compound  case  theory  remark  Rice-Wang ΔW$_{sep}$ per solute, solute retained on the cleaved SiC surface (< 0 embrittling) [eV]
Co substituted for W at the coincidence interface of tetragonal WSi$_2$(110) and the Si-terminated 3C-SiC(111) surface  solute coverage 1 atom per 0.71 nm², 4:9 coincidence cell, 0.2° rotation, SiC strained -1.7% and -2.5%  RPBE  the same calculation in r2SCAN missed its lab check; an idealized interface, with no sites tried inside the SiC; includes a transfer of charge that parted faces wouldn't have  1.50